We ran HSE06 (relaxed in HSE06) on N on O's site in amorphous In-Zn oxide (In:Zn = 1:1) (at an O site originally bonded to Zn at 1.95 Å, In at 2.05 Å, In at 2.11 Å) (remark: a learned potential made the glass; not checked against measurements, and a related check on crystals missed; one site in one model) and found that its transition level below conduction band (+1/0) is 0.07 eV, its transition level below conduction band (0/-1) is 0.50 eV, its transition level above valence band (+1/-1) is 1.89 eV, its transition level above valence band (+1/0) is 2.10 eV and its transition level above valence band (0/-1) is 1.67 eV.
We ran rev-vdW-DF2 on removal of the CF₃C(O)CC(CF₃)O ligand from adsorbed Ir(CF₃C(O)CC(CF₃)O) on Ir(211) to form Ir* + CF₃C(O)CC(CF₃)O* (remark: this method missed its lab check; the barrier may be too low, as DFT didn't follow the whole path) and found that its activation barrier from the adsorbed reactant is 0.95 eV.
We ran a collision-limit estimate on ωB97M(2)//PBE0-D3(BJ) on the gas-phase reaction BMe2Br → BMeBr + Me (remark: not checked against measurements) and found that its log10 of an upper bound on the high-pressure rate constant in s⁻¹ (200 °C) is -30.3, its log10 of an upper bound on the high-pressure rate constant in s⁻¹ (300 °C) is -21.7 and its log10 of an upper bound on the high-pressure rate constant in s⁻¹ (400 °C) is -15.7.
We ran RPA@PBEsol//r2SCAN+rVV10 on H₂S on a-Si₃N₄ with 4.3 F and 4.3 NH per nm² (non-dissociative adsorption, θ = 0.86 nm⁻²) (remark: not checked against measurements; one small patch, and a learned potential made the glass; the surface is metastable, as it has a lower form) and found that its adsorption energy (negative if bound) is -0.31 eV.
We ran rev-vdW-DF2 on r2SCAN+rVV10 geometries on one Sn atom on free-standing monolayer h-BN with a single B vacancy (remark: the same calculation in r2SCAN+rVV10 missed its lab check) and found that its binding energy (at its deepest site, against the free atom, positive if bound) is 7.51 eV and its energy relative to an adatom on the pristine sheet (at its deepest site) is -6.99 eV.
We ran ωB97M(2)//PBE0-D3(BJ) on the gas-phase reaction BH2N(C(CH3)(NCH3))(CH3) → BHN(C(CH3)(NCH3))(CH3) + H (remark: not checked against measurements) and found that its reaction enthalpy at 298 K is 360.8 kJ/mol.
When an O atom (neighbours Ga at 1.85 Å (which has 4 O), Ga at 1.85 Å (3 O), Zn at 2.04 Å (4 O); 2.52 Å from the defect) at an O vacancy (charge +1; the missing O was bonded to 2 Ga and 2 Zn; nearest metals Ga at 1.7 Å, Zn at 2.0 Å, Ga at 2.5 Å, Zn at 2.7 Å and Zn at 2.9 Å) in amorphous Ga-Zn oxide (Ga:Zn = 1:1) is calculated with LAK on r2SCAN geometries (remark: a learned potential made the glass; this form is never the stable one in HSE06), the net s spin on the atom (in its PAW sphere) is 0.009 electrons and the net p spin on the atom (in its PAW sphere) is 0.062 electrons.
We ran r2SCAN+rVV10 on HBr/r-TiO₂(110) (clean) (coverage 0.87 per nm², reacted: split into Br (on Ti) and H (on O), 1 Br-H bond opened) and found that its nonlocal dispersion term of the adsorption energy is -0.22 eV.
We ran r2SCAN+rVV10 on a free-standing (110) film of 6 cation layers cut from polar orthorhombic (Pca21) Hf0.5Zr0.5O2 (polar axis c, Hf and Zr in alternate planes, bare) (remark: not checked against measurements) and found that its polar displacement in the film's middle as a share of the bulk's (along the bulk's direction) is 95 %, its polar displacement of the cations relative to the anions in the film's middle (in-plane magnitude) is 0.276 Å and its polar displacement of the cations relative to the anions in the film's middle (out-of-plane magnitude) is 0.000 Å.
When the protonolysis reaction MoOCl₄(g) + H₂O₂(g) → MoO(OOH)Cl₃(g) + HCl(g) is calculated with r2SCAN-D4//ωB97X-D3(BJ) (remark: the same calculation in ωB97M-V missed its lab check on transition metals' reaction enthalpies), the reaction enthalpy at 298 K is -23.2 kJ/mol.
We ran HSE06 on oxygen adatom on a free-standing trigonal-prismatic (2H) WTe₂ monolayer and found that its most stable charge with Fermi level in mid gap is 0.00 e and its only stable charge is 0.00 e.
When an H atom (of a hydroxyl; nearest O at 1.007 and 1.68 Å; its O has Ga at 1.87 Å (which has 4 O), In at 2.15 Å (4 O)) at an O vacancy holding two H (charge +2; as one H on metal and a hydroxyl; the missing O was bonded to 1 In, 1 Ga and 2 Zn; nearest metals In at 1.8 Å, Zn at 2.0 Å, Zn at 2.2 Å, Ga at 2.4 Å and Zn at 3.6 Å) in amorphous In-Ga-Zn oxide (In:Ga:Zn = 2:1:1) is calculated with LAK on r2SCAN geometries (remark: such values missed their lab check, which had only other elements; a learned potential made the glass), the quadrupole coupling C_Q of ²H is 0.174 MHz and the field-gradient asymmetry η is 0.13.
We ran r2SCAN+rVV10 on GaEt3 adsorbed on bare wurtzite ZnO(10-10) (non-dissociative adsorption, θ = 0.75 nm⁻²) and found that its net Bader charge on the adsorbate is 0.16 e and its vacuum level shift on adsorption is -0.52 eV.
We ran harmonic transition-state theory on r2SCAN+rVV10//rev-vdW-DF2 on the reaction Ru(Me-amd)* + H* → Ru* + HMe-amd* on Ru(10-11) (HMe-amd: N,N'-dimethylacetamidine, Me-amd: N,N'-dimethylacetamidinate) (remark: the same calculation in rev-vdW-DF2 missed its lab check on barriers; the saddle is only one stage's, and another may be higher; DFT didn't follow the whole path) and found that its log10 of the forward rate constant in s⁻¹ (200 °C, per site at unit coverages) is -5.4, its log10 of the forward rate constant in s⁻¹ (300 °C, per site at unit coverages) is -2.1, its log10 of the forward rate constant in s⁻¹ (400 °C, per site at unit coverages) is 0.2 and its log10 of the backward rate constant in s⁻¹ (300 °C, per site at unit coverages) is 1.4.
We ran transition-state theory on rev-vdW-DF2//r2SCAN+rVV10 on aniline adsorbed on Si(100)-(2×1) with H-Si-Si-H surface dimers (one H per dimer atom) (cell footprint 1.18 nm²) (remark: not checked against measurements) and found that its log10 of the rate constant of molecular desorption in s⁻¹ (150 °C) is 12.9.
When a surface Al atom (bonded to 6 Ni and 4 Al, and to C of the adsorbate; level with the adsorbate-free surface's top heavy atom; one of 2 alike) beside intact adsorbed CF on clean (110)-oriented NiAl surface (coverage 1.08 × 10¹⁴ cm⁻²) is calculated with r2SCAN on r2SCAN+rVV10 geometries (remark: at best metastable, as a reacted form is lower), the Bader charge of Al (ground state) is 1.70 e and the Bader charge of Al (with the core hole, counting its charge) is 0.30 e.